DFT results

bare W(110) versus amorphous Si3N4 with 4.3 NH2 and 4.3 NH per nm², initial uptake of Mo(CO)6 after the inhibitor benzenethiol (100 Pa; a full layer wherever it stays), precursor at 10 Pa / transition-state theory on r2SCAN+rVV10 (no better than guessing on published processes) (remark: this method missed its lab check on sticking probabilities; first steps on ideal surfaces, not a film's selectivity; one patch of a glass that a learned potential made; the slab has a lower form; this approach missed its lab check on selectivity; uptake on W(110) is rough) / log10 of the uptake rate on W(110) over that on Si3N4 (150 °C): 9.3 / log10 of the uptake rate on W(110) over that on Si3N4 (250 °C): 5.8 / log10 of the uptake rate on W(110) over that on Si3N4 (350 °C): 5.0